According to SCAN, LaYSc2O6 in Pm (remark: doubtful) has a harmonic average of the effective mass of holes over crystal directions of 2.359 m_e.
According to PBEsol, Cs$_{2}$NaGaCl$_{6}$ in P4/mmm has a harmonic average of the effective mass of holes over crystal directions of 1.692 m_e.
According to LDA, ZrSi$_{2}$O$_{6}$ in C222 ((001) biaxial strain, ε = -1.2%) (remark: doubtful) has a harmonic average of the effective mass of holes over crystal directions of 1.847 m_e.
According to PBE, Ga$_{2}$AlBN$_{4}$ in Pm (remark: doubtful) has a harmonic average of the effective mass of holes over crystal directions of 0.566 m_e.
At the WC level, GaAlSb$_{2}$ in R3m shows a harmonic average of the effective mass of holes over crystal directions of 0.080 m_e.
At the LDA level, an atomically thin sheet of Ga$_{3}$Se$_{2}$S (remark: doubtful) shows a harmonic average of the effective mass of holes over crystal directions of 3.890 m_e.
At the PBEsol level, Al3As2Sb in P3m1 (on the lattice of Ga3As2Sb) shows a harmonic average of the effective mass of holes over crystal directions of 0.272 m_e.
At the PBE level, Ge5Si9 in R3m (+1.5% biaxial strain in the (10-10) plane) (remark: doubtful: the gap is so narrow that the bands may be inverted) shows a harmonic average of the effective mass of holes over crystal directions of 0.142 m_e.
At the PBEsol level, YAl$_{3}$N$_{4}$ in Pm$\bar{3}$m (at the lattice parameters of ScAl$_{3}$N$_{4}$) shows a harmonic average of the effective mass of holes over crystal directions of 0.414 m_e.
At the GFN1-xTB (tight binding) level, WMo$_{3}$S$_{8}$ in Pmm2 (remark: doubtful: it relaxed to a cell whose proportions differ from the given one's by over 8%) shows a harmonic average of the effective mass of holes over crystal directions of 0.941 m_e, a G$_{H}$ of 27.97 GPa, a VRH Young's modulus of 71.92 GPa and a ν (Hill average) of 0.285.
At the r2SCAN level, Sr$_{3}$Hf$_{2}$SnO$_{9}$ in P4/mmm shows a harmonic average of the effective mass of holes over crystal directions of 1.329 m_e.
At the PBEsol+D3 level, alpha-beryllium chloride in Ibam ((001) biaxial strain, ε = +1.2%) shows a harmonic average of the effective mass of holes over crystal directions of 3.189 m_e.
At the PBEsol level, MgZn$_{7}$O$_{8}$ in P3m1 ((0001) biaxial strain, ε = -1%) shows a harmonic average of the effective mass of holes over crystal directions of 0.568 m_e, an E(ε) − E(0) of 1.739 meV atom⁻¹ and an average in-plane stress (tensile positive) of -2.185 GPa.
According to LDA, K$_{3}$BrI$_{2}$ in P4/mmm has a harmonic average of the effective mass of holes over crystal directions of 0.728 m_e.
According to PBE+D3(BJ), In$_{4}$Se$_{3}$S in P3m1 has a harmonic average of the effective mass of holes over crystal directions of 0.146 m_e, a G$_{H}$ of 16.06 GPa, a VRH Young's modulus of 40.65 GPa, an elastic modulus C$_{11}$ of 67.37 GPa and an elastic modulus C$_{12}$ of 23.47 GPa.
According to r2SCAN, RbOH (rubidium hydroxide) in P2$_{1}$/m ((010) biaxial strain, ε$_{∥}$ = +1.5%, ε$_{⊥}$ = 0) has a harmonic average of the effective mass of holes over crystal directions of 2.056 m_e.
According to PBEsol, Sn2ZrHfO6 in Pmm2 (remark: doubtful) has a harmonic average of the effective mass of holes over crystal directions of 0.505 m_e.
According to PBE, Sc$_{3}$In$_{2}$AlN$_{6}$ in P3m1 has a harmonic average of the effective mass of holes over crystal directions of 0.869 m_e.
According to LDA, an atomically thin sheet of PtZrTiS$_{6}$ has a harmonic average of the effective mass of holes over crystal directions of 0.390 m_e.
According to PBEsol, TeMoO6 in P4mm (remark: doubtful) has a harmonic average of the effective mass of holes over crystal directions of 1.548 m_e.
According to PBE, SiO$_{2}$ (silicon dioxide) in P6$_{3}$22 (remark: doubtful) has a harmonic average of the effective mass of holes over crystal directions of 1.711 m_e.
At the PBE level, Sr$_{2}$ZrHfO$_{6}$ in Amm2 (remark: doubtful) shows a harmonic average of the effective mass of holes over crystal directions of 1.361 m_e.
At the rSCAN level, LaLuAl$_{2}$O$_{6}$ in R32 (remark: doubtful) shows a harmonic average of the effective mass of holes over crystal directions of 0.969 m_e.
According to PBEsol, Ag2CO3 in P21/m (-2.4% uniaxial strain along [010]) (remark: doubtful) has a harmonic average of the effective mass of holes over crystal directions of 1.068 m_e.